First-principles data

Crystal  Space group  System  Method  Remark  Result
rutile GeO2  P42/mnm  vacancy of O, charge +1, spin 1/2, about C2v symmetry, nucleus: O with 3 Ge at 1.85 to 1.95 Å, 3.35 Å from the atom with the most spin, mean of 4 alike  HSE06 hybrid DFT  this charge is never the stable one  isotropic ¹⁷O hyperfine constant A_iso -12.6 MHz; ¹⁷O axial hyperfine parameter b with A∥ = a + 2b -2.28 MHz; electric quadrupole interaction constant eQV_zz/h of O-17 7.51 MHz; quadrupolar asymmetry parameter ηQ 0.22; Voronoi atomic spin population ρ 0.018 electrons; s-projected spin magnetization within the atom's PAW sphere 0.001 electrons
O interstitial in an amorphous In-Zn mixed oxide (In:Zn = 1:5 by moles of metal)  -  site-averaged, Fermi level at the conduction band minimum (n-type limit), ½O2 reference  HSE06 (relaxed in HSE06)  a learned potential made the glass; not checked against measurements, and a related check on crystals missed  E_form, charge state 0 0.80 eV; E_form, charge state -1 0.49 eV; E_form, charge state -2 -0.62 eV
polar orthorhombic (Pca21) HfO2 with Mg on 3.12% of the cation sites and compensating vacancies on 1.56% of the O sites  -  (111) film, -1% biaxial strain, Hf31MgO63 SQS cell, homogeneous polarization switching with polar and spacer layers interchanged  DFT (PBEsol)  the same calculation in r2SCAN+rVV10 missed its lab check; another path to the same state is lower; real films switch at far lower fields  theoretical intrinsic coercivity from the steepest slope of the polarization-reversal path, forward 13.9 MV/cm; intrinsic coercive field from the maximum slope of the switching path, backward 10.1 MV/cm
wurtzite-type GaN with yttrium substituted on 8.33% of the cation sites  -  (0001)-oriented film at -1% epitaxial strain, biaxial, one Ga44Y4N48 special quasirandom structure, uniform switching through the hexagonal layered (h-BN-type) phase  DFT (PBEsol)  -  half of the polarisation reversal 2P_s along the c-axis 131.4 μC cm⁻²
MoO2Cl2 on the fully Si–H terminated Si(110) surface  -  coverage 0.80 per nm², reacted: MoO2HCl2 (with H from the surface, on Si)  ωB97M-V//r²SCAN+rVV10  not checked against measurements; other products may be lower  reactive adsorption energy relative to the gas-phase molecule (negative = exothermic) -0.63 eV
an isolated pair of neutral Ga and Pb atoms  -  lowest electronic state found, head-on collision, by centre-of-mass energy  scalar-relativistic CCSD(T)  not checked against measurements  r_min(E = 300 eV) 0.929 Å
borophosphosilicate glass with a 3:2:14 molar ratio of boron to phosphorus to silicon (model composition Si28B6P4O75)  -  one H2O molecule, one cell's bottleneck, ring composition 5 Si, 1 B, 1 P, 7 O, center 2.12 Å from the nearest unperturbed host atom, shortest guest–host distance 1.91 Å (H–O)  rev-vdW-DF2 on r²SCAN+rVV10 geometries  not checked against measurements; the glass is a bond-switching model; a lower path may be missing  Ea for permeation (highest transition state on the easiest route through the glass vs. the free gas) 0.11 eV; diffusion energy barrier ΔE_diff (top of the easiest pathway through the glass, with the lowest-energy site as zero) 0.67 eV
monoclinic HfO2  P21/c  Si on Hf's site, net spin 0 μB at charge 0 and 1 μB at charge -1, in a metastable form at charge 0  HISS  from an extrapolated curve; such values missed their lab check  lattice relaxation energy in charge state -1, starting from the relaxed structure of charge state 0 3.10 eV
(0001)-oriented α-Al2O3 with a hydroxylated surface (15.3 bridging OH sites/nm²)  -  ordered monolayer of the aminosilane C22H49NSi (O-H* + R-SiMe2(NMe2) → O-SiMe2R* + HNMe2, R = octadecyl), 2.56 × 10¹⁴ molecules/cm², 2 per cell  BEEF-vdW on rev-vdW-DF2 geometries  not checked against measurements  per-molecule reaction energy ΔEr (from the uncoated surface and gaseous reactant, ΔEr < 0 favorable) -1.17 eV
amorphous phase of In-Ga-Zn-O with 1:4:1 cation stoichiometry  -  Zn atom (neighbours O at 1.97, 2.00, 2.01 and 2.02 Å; nearest metal Zn at 3.04 Å), quenched structure 2, no defects  LAK ΔSCF on r²SCAN geometries  not checked against measurements; a learned potential made the glass  core-electron binding energy shift ΔCEBE of Zn 2p from the Zn mean in the defect-free film 0.00 eV
clean germanium (100) surface with buckled dimers in a p(2×2) arrangement  -  etch step ClF3(g) → ClF2 (on 1 Ge) + F (on 1 Ge) (ClF3 breaking its Cl-F bond), simulation cell of 1.28 nm²  r²SCAN+rVV10  not checked against measurements  product energy relative to the separated reactants -5.45 eV
amorphous phase of In-Ga-Zn-O with 1:1:2 cation stoichiometry  -  O atom (bonded to 4 Zn; 3.48 Å from the defect) at interstitial H (charge +1; as a hydroxyl; nearest metals Ga at 2.5 Å, Zn at 2.6 Å, Zn at 2.6 Å, Ga at 2.7 Å and In at 2.7 Å)  HSE06 on r²SCAN geometries  such values missed their lab check; a learned potential made the glass  electric quadrupole coupling constant C_Q of the O-17 nucleus -2.77 MHz
α-cristobalite SiO2(101) surface with 4.9 single silanol groups per nm²  -  loss peak (mostly the Si-H stretch of SiH3 bonded to O) in the infrared difference spectrum (after less before, reacting groups only, field normal to the surface, 20 cm-1 line width) of the step O-SiH3* + H2O → O-SiH2(OH)* + H2 (earlier: SiH3(NiPr2) binds at O-H and loses NiPr2 as HNiPr2), in-plane cell area of 1.6 nm²  r²SCAN+rVV10  not checked against measurements; the product may have lower forms  decrease in IR intensity per cell (single-line equivalent, matched by peak height) 25 km/mol
decomposition of adsorbed CCHCH2CC to adsorbed CCH2CHC and adsorbed atomic carbon on the Ir(111) surface  -  -  rev-vdW-DF2  -  transition-state C–C bond length for the bond being broken 1.97 Å; rigid-slab imaginary frequency at the first-order saddle point, given as a positive number 509 1/cm; q_Bader(ads) at the TS -0.87 e; ZPE difference between transition state and initial state -0.06 eV
beta-Si3N4  P63/m  As on N's site, on the N site with 3 Si neighbours at a mean 1.73 Å, net spin 1 μB at charge +1 and 0 μB at charge 0, in a metastable form at charge 0  DD-r²SCAN + one-dimensional multiphonon theory with HSE06 coupling  one charge is never the lowest (negative U); other routes probably dominate; such values missed their lab check badly, and real capture can be far faster  direct MPE hole capture cross section at 300 K (initial charge 0) 2.6e-23 cm²
gas-phase formation of Ti(SiCl3)I3 and SiCl3I from TiI4 and Si2Cl6 by silylation  -  -  transition-state theory with Eckart tunneling on ωB97M-V//ωB97X-D3(BJ)  not checked against measurements  decadic logarithm of the fraction of reactive collisions in the infinite-pressure limit at 100 °C -37.6; decadic logarithm of the fraction of reactive collisions in the infinite-pressure limit at 200 °C -30.9; decadic logarithm of the fraction of reactive collisions in the infinite-pressure limit at 300 °C -26.6; decadic logarithm of the fraction of reactive collisions in the infinite-pressure limit at 400 °C -23.5
reaction Ru(C6H6)(tmm)(g) + 2 N2H4(g) → Ru(s) + C6H6(g) + 4 HCN(g) + 5 H2(g)  -  tmm: trimethylenemethane  rev-vdW-DF2  this method missed its lab check, putting depositions too far uphill  ΔEel for the reaction 3.16 eV; ΔG_rxn (200 °C, each gas at 1 bar) -2.83 eV; ΔG_rxn (300 °C, each gas at 1 bar) -3.80 eV; ΔG_rxn (400 °C, each gas at 1 bar) -4.79 eV
amorphous SiBCN containing 8 atomic percent hydrogen (modeled as Si28B24N54C8H10)  -  reaction B-N + NH3 → B-NH2 + H-N of one molecule with one B-N bond, avg. over 3 typical bond sites  rev-vdW-DF2 on r²SCAN+rVV10 geometries  the same calculation in r2SCAN+rVV10 missed its lab check on reaction energies; the glass is a bond-switching model; this glass's gap and easiest reactions may be those of defects; at some sites the attacked bond doesn't fully break  net reaction energy E_rxn (reference: molecule in vacuum and empty glass matrix, negative values favorable) 0.12 eV
WAl5(10-11)  P6322, no. 182  outer planes as cut: Al/Al/Al/Al at depths of 0.0/0.3/0.6/0.9 Å, number 2 by rising energy of 2 such terminations, which differ deeper down  r²SCAN+rVV10//rev-vdW-DF2  not checked against measurements  surface energy per unit area (at mid-range chemical potentials) 1.89 J m-2
ruthenium monoaluminide  Pm-3m, no. 221  point defect S_Al  LAK + defect scattering theory  not checked against measurements  dρ_0/dc (c → 0) 3.37 μΩ cm per at.%
nickel monoaluminide  Pm-3m, no. 221  Mo diffusion by exchange with a vacancy, on the Al sublattice, in a pair with one Al vacancy  r2SCAN meta-GGA  -  Bader charge on Mo at the saddle point 0.75 e; magnetic moment of Mo at the transition state 0.0 Bohr magnetons; relaxation volume ΔV_rel at the transition state -0.4 Å³; minimum Mo-Ni distance at the transition state 2.36 Å
free pair of neutral gallium and tantalum atoms  -  lowest electronic state found, classical scattering, repulsive part of the potential, vs. center-of-mass energy  scalar-relativistic ωB97M-V  not checked against measurements  MTCS at 100 eV 4.50 Å²; MTCS at 300 eV 2.86 Å²; MTCS at 1000 eV 1.63 Å²; MTCS at 3000 eV 0.918 Å²
free pair of neutral argon and chromium atoms  -  positive sign corresponds to δ+ on Cr, lowest electronic state obtained  scalar-relativistic r²SCAN  -  electric dipole moment at an internuclear distance of 0.5 Å 3.57 D; electric dipole moment at an internuclear distance of 0.6 Å 3.33 D; electric dipole moment at an internuclear distance of 0.7 Å 2.40 D; electric dipole moment at an internuclear distance of 0.8 Å 1.84 D; electric dipole moment at an internuclear distance of 0.9 Å 1.36 D; electric dipole moment at an internuclear distance of 1 Å 0.53 D
o-Hf0.75Zr0.25O2 (Pca2₁, polar)  -  zero stress, one Hf24Zr8O64 special quasirandom structure (SQS)  r2SCAN meta-GGA  -  calculated band-gap energy 4.67 eV